orthorhombic TlO4Cl, (100)-oriented surface, 9.3 Å thick film
functional: HISS
ionization energy: 8.9 eV

Zn5MnZrHf5 (#44)
functional: r²SCAN
mean distance from Hf to its 14 nearest neighbours: 3.017 Å

GaSn2CuO4 (#12), F-for-O substitution (next to 1 Ga and 3 Sn), 1 in every 16 substituted
functional: r2SCAN+rVV10
substitution energy: 0.2 eV

ScHCl (#166), Bi-for-Sc substitution, 1 in every 8 substituted
functional: SG4
remark: doubtful: it includes the strain energy of another functional's geometry
substitution energy: 4.2 eV

FeReP (#62), (010)-oriented surface, 3.7 Å thick film
functional: PBEsol+DMFT
largest lasting moment of a d shell in the paramagnet: 2.033 μB
largest instantaneous moment of a d shell: 2.431 μB

Hf2ScN3 (#164), vanadium-for-Hf substitution, 1 in every 8 substituted
functional: r²SCAN
remark: doubtful
density of states within about 0.4 eV of the Fermi level: 0.238 states/eV per atom
net spin moment of the cell: 2.193 μB
largest spin moment on one atom: 1.940 μB

NbMoHfTiO8 (P2)
functional: LAK
calculated band gap: 0.5 eV

Al5GaAs5Sb (#156), Te-for-Sb substitution, 1 in every 4 substituted
functional: PET-MAD-S 1.6 (machine-learned potential)
substitution energy: -0.6 eV

ordered Zr0.5Ti0.5N (#141), (001)-oriented surface, 10.9 Å thick film
functional: LDA
work function: 2.8 eV

CoZrC (#189)
functional: PBEsol+DMFT
largest lasting moment of a d shell in the paramagnet: 0.510 μB
largest instantaneous moment of a d shell: 1.504 μB
mass enhancement of the quasiparticles: 1.775

tantalum disulfide (#166)
functional: LDA
density of states within about 0.4 eV of the Fermi level: 0.477 states/eV per atom

ZnHgCd4Se6 (#156)
functional: HSE06
calculated widest gap near the Fermi level: 1.043 eV
calculated gap between filled and empty levels: 1.043 eV